Simulation summary

According to DFT (PBE), CdZnS$_2$ (space group No. 115) has a lattice constant a of 4.000 Å, a c-axis length of 5.746 Å, a crystal density of 4.370 g/cm3, a nearest-neighbor distance averaged over all atoms of 2.422 Å, a shortest center-to-vertex distance in the Zn coordination polyhedron of 2.380 Å and a longest Zn–neighbour distance in the first coordination sphere of 2.380 Å.
At the DFT (PBE) level, a nanosheet of CoC$_2$N$_2$S$_2$ (+6% uniaxial strain in its plane, at right angles to a shortest lattice vector) shows a lattice constant a of 3.613 Å, a b of 10.88 Å, a nearest-neighbor distance averaged over all atoms of 1.425 Å, a vertical distance between the top and bottom atoms of 2.804 Å, a shortest center-to-vertex distance in the N coordination polyhedron of 1.182 Å and a longest N–neighbour distance in the first coordination sphere of 1.182 Å.
At the DFT (PBE) level, Au$_2$NiAg (space group No. 216) shows a lattice constant a of 6.383 Å, a crystal density of 14.31 g/cm3 and a nearest-neighbor distance averaged over all atoms of 2.764 Å.
At the DFT (PBEsol) level, body-centered cubic Mo shows a lattice constant a of 3.132 Å, a crystal density of 10.38 g/cm3, a nearest-neighbor distance averaged over all atoms of 2.712 Å, a shortest center-to-vertex distance in the Mo coordination polyhedron of 2.712 Å and a longest Mo–neighbour distance in the first coordination sphere of 2.712 Å. Measurements on it find a = 3.15 Å and a density of 10.1 g/cm³ (298 K, rounded value).